{"formula": "unsupported 2-cation-layer HfO₂ (001) slab cleaved from the monoclinic P21/c phase", "case": "2 O removed per 26 Å² of each surface, with 2 F added in place of each", "xc": "HSE06 on r²SCAN+rVV10 geometries", "remark": "not checked against measurements; the k-mesh can miss a band edge", "electron affinity (EA) based on the bulk conduction band edge, averaged over the top and bottom surfaces [eV]": 4.85}
{"formula": "isolated slab with 8 metal-atom layers built from bulk non-polar Pbcn ZrO₂ in the (101) orientation", "case": "reference cell for hkl: 5.0 × 5.6 × 5.2 Å, adsorbate loading per face: 3 H₂O per 41 Å²", "xc": "one-shot HSE06 on r²SCAN+rVV10 orbitals and geometries", "remark": "not checked against measurements; the Pbcn crystal isn't quite a minimum; sensitive to the arrangement of H; the k-mesh can miss a band edge", "electron affinity (EA) based on the bulk conduction band edge, averaged over the top and bottom surfaces [eV]": 1.09}
{"formula": "brookite TiO₂(100) (Pbca, free-standing slab, 5 cation layers)", "case": "indexed with a = 9.2 Å, b = 5.4 Å, c = 5.1 Å, no adsorbates", "xc": "HSE06 on r²SCAN+rVV10 geometries", "remark": "not checked against measurements; the k-mesh can miss a band edge", "electron affinity (E_vac − bulk EC), higher-E_vac face [eV]": 5.10, "χ (bulk CBM, lower-E_vac side) [eV]": 4.94}
{"formula": "slab model of the antipolar orthorhombic Pbca Hf₀.₅Zr₀.₅O₂ (100) surface (free-standing, 6 cation layers)", "case": "indexed with a = 10.0 Å, b = 5.2 Å, c = 5.1 Å, alternating Hf/Zr layers, coverage of 1 H₂O per 27 Å² surface cell on each side", "xc": "one-shot HSE06 on r²SCAN+rVV10 orbitals and geometries", "remark": "not checked against measurements; sensitive to the arrangement of H; the k-mesh can miss a band edge", "electron affinity (EA) based on the bulk conduction band edge, averaged over the top and bottom surfaces [eV]": 2.02}